First-principles data

Formula & Method & Remark & Result \\
\hline
cubic Xe(100)/trigonal Mg$_{3}$Sb$_{2}$(10-11) interface & r²SCAN+rVV10 & - & work of separation (WoS) 0.155 J/m^2; closest atomic contact across the interface 3.33 Å; interfacial dipole energy -0.500 eV \\
cubic BaNbO$_{3}$(100)/B1 MgO(100) & r²SCAN+rVV10 with HSE06 band edges & this method failed a lab check: a barrier's change between two metals on one substrate & Schottky barrier height for electrons 2.69 eV; Schottky barrier height for holes 4.00 eV \\
hexagonal AlN(11-20)/orthorhombic RuAs$_{2}$(010) interface & r²SCAN+rVV10 with HSE06 band edges & - & VBO (film relative to the substrate) -1.85 eV; CBO (film relative to the substrate) 2.79 eV \\
cubic HfRu(110)/cubic BaSnO$_{3}$(110) interface & r²SCAN+rVV10 & this method failed a lab check: work of separation & work of separation (WoS) 3.46 J/m^2 \\